{"compound": "the first transition state in the aqueous oxidation of the In-P bond of In(OH)2(H2O)-PH2 (a cluster model of InP) by H2O2", "system": "3 further explicit waters, etchant at 1 mol/L, multistep oxidation; at this point: P-O forms, O-O breaks and 2 H transfers", "method": "B3LYP-D4/C-PCM", "In–P distance to the leaving group [Å]": 2.517, "magnitude of the imaginary frequency ν‡ [cm⁻¹]": 548}